Calculated properties

- β-silicon nitride (P63/m, hexagonal), Ge_Si center, uncharged defects at 1E20/cm3, mean over crystal directions: PBEsol (partly with r2SCAN force constants) + T-matrix and Boltzmann transport (remark: the same calculation in r2SCAN missed its lab check; this method makes the pure crystal's conductivity far too high) defect-induced thermal resistivity at 300 K 5.1 m K/kW